DFT results

We ran r²SCAN on an O atom (bonded to 2 Ga and 1 Zn; 3.75 Å from the defect) at interstitial H (charge -1; as a hydroxyl; nearest metals Zn at 2.4 Å, Zn at 2.4 Å, Ga at 2.6 Å, In at 2.7 Å and Ga at 3.0 Å) in amorphous indium gallium zinc oxide with an atomic ratio of In:Ga:Zn = 1:3:6 (remark: not checked against measurements; a learned potential made the glass; metals trap two of the electrons, and in HSE06 such forms are almost never as stable as charge +1; includes a lasting rearrangement of the glass; without the cell's charged background, about 0.2 eV higher per unit of positive charge; with the core hole its sign may differ) and found that its initial-state O 1s binding-energy shift (relative to its element's mean in the defect-free film) is 0.04 eV and its initial-state O 1s binding-energy shift (relative to the same atom without the defect) is -0.03 eV.
We ran r²SCAN on an O atom (bonded to 3 Ga; to 4 Ga without the defect; 2.45 Å from the defect) at an O vacancy (charge 0; the missing O was bonded to 3 Ga; nearest metals Ga at 1.4 Å, Ga at 1.6 Å, Ga at 2.0 Å, Ga at 2.8 Å and Zn at 3.1 Å) in amorphous GaZnO_x (Ga/Zn = 5/1) (remark: not checked against measurements; a learned potential made the glass; with the core hole its sign may differ) and found that its initial-state O 1s binding-energy shift (relative to its element's mean in the defect-free film) is 0.52 eV and its initial-state O 1s binding-energy shift (relative to the same atom without the defect) is 0.23 eV.
We ran r²SCAN on an O atom (of a hydroxyl; neighbours Zn at 1.97 Å (which has 4 O), Zn at 2.08 Å (5 O), Zn at 2.21 Å (5 O); H at 0.976 Å; 0.98 Å from the defect) at interstitial H (charge +1; as a hydroxyl; nearest metals Zn at 2.4 Å, Zn at 2.5 Å, Zn at 2.5 Å, Zn at 2.7 Å and In at 3.2 Å) in amorphous indium gallium zinc oxide with an atomic ratio of In:Ga:Zn = 1:1:4 (remark: not checked against measurements; a learned potential made the glass; without the cell's charged background, about 0.2 eV higher per unit of positive charge; with the core hole its sign may differ) and found that its initial-state O 1s binding-energy shift (relative to its element's mean in the defect-free film) is 1.09 eV and its initial-state O 1s binding-energy shift (relative to the same atom without the defect) is 1.15 eV.
We ran r²SCAN on an O atom (bonded to 3 In; 3.33 Å from the defect) at an O vacancy holding two H (charge +2; as one H on metal and a hydroxyl; the missing O was bonded to 2 In and 1 Ga; nearest metals Ga at 1.8 Å, In at 2.3 Å, In at 2.9 Å, In at 3.7 Å and Ga at 3.7 Å) in amorphous InGaO_x (In/Ga = 1/1) (remark: not checked against measurements; a learned potential made the glass; without the cell's charged background, about 0.2 eV higher per unit of positive charge; with the core hole its sign may differ) and found that its initial-state O 1s binding-energy shift (relative to its element's mean in the defect-free film) is -0.23 eV and its initial-state O 1s binding-energy shift (relative to the same atom without the defect) is 0.07 eV.
We ran r²SCAN on an O atom (bonded to 3 In; 3.56 Å from the defect) at interstitial H (charge -1; as a hydroxyl; nearest metals Zn at 2.3 Å, Zn at 2.4 Å, In at 2.5 Å, Zn at 2.7 Å and Ga at 2.8 Å) in amorphous indium gallium zinc oxide with an atomic ratio of In:Ga:Zn = 5:1:3 (remark: not checked against measurements; a learned potential made the glass; the structure isn't a minimum in HSE06; it may ionize in a larger cell; metals trap two of the electrons, and in HSE06 such forms are almost never as stable as charge +1; includes a lasting rearrangement of the glass; without the cell's charged background, about 0.2 eV higher per unit of positive charge; with the core hole its sign may differ) and found that its initial-state O 1s binding-energy shift (relative to its element's mean in the defect-free film) is -0.36 eV and its initial-state O 1s binding-energy shift (relative to the same atom without the defect) is -0.01 eV.
When an O atom (bonded to 4 In; 3.50 Å from the defect) at interstitial H (charge -1; as H on metal; nearest metals Zn at 1.7 Å, In at 1.9 Å, Zn at 2.8 Å, Zn at 3.0 Å and Zn at 3.4 Å) in amorphous InZnO_x (In/Zn = 2/1) is calculated with r²SCAN (remark: not checked against measurements; a learned potential made the glass; usually not the lowest form at this charge; includes a lasting rearrangement of the glass; without the cell's charged background, about 0.2 eV higher per unit of positive charge; with the core hole its sign may differ), the initial-state O 1s binding-energy shift (relative to its element's mean in the defect-free film) is 0.35 eV and the initial-state O 1s binding-energy shift (relative to the same atom without the defect) is -0.22 eV.
When an O atom (bonded to 1 In and 3 Ga; 2.77 Å from the defect) at an O vacancy holding two H (charge +2; as one H on metal and a hydroxyl; the missing O was bonded to 3 Ga and 1 Zn; nearest metals Ga at 1.8 Å, Ga at 2.0 Å, Ga at 2.4 Å, Zn at 2.7 Å and Ga at 3.5 Å) in amorphous indium gallium zinc oxide with an atomic ratio of In:Ga:Zn = 1:4:1 is calculated with r²SCAN (remark: not checked against measurements; a learned potential made the glass; without the cell's charged background, about 0.2 eV higher per unit of positive charge; with the core hole its sign may differ), the initial-state O 1s binding-energy shift (relative to its element's mean in the defect-free film) is -0.15 eV and the initial-state O 1s binding-energy shift (relative to the same atom without the defect) is -0.04 eV.
We ran r²SCAN on an O atom (bonded to 1 In and 2 Ga; 3.78 Å from the defect) at an O vacancy holding two H (charge +2; as one H on metal and a hydroxyl; the missing O was bonded to 3 Ga; nearest metals Ga at 2.0 Å, Ga at 2.1 Å, Ga at 2.3 Å, Ga at 2.8 Å and Ga at 3.1 Å) in amorphous InGaO_x (In/Ga = 1/2) (remark: not checked against measurements; a learned potential made the glass; without the cell's charged background, about 0.2 eV higher per unit of positive charge; with the core hole its sign may differ) and found that its initial-state O 1s binding-energy shift (relative to its element's mean in the defect-free film) is -0.68 eV and its initial-state O 1s binding-energy shift (relative to the same atom without the defect) is -0.02 eV.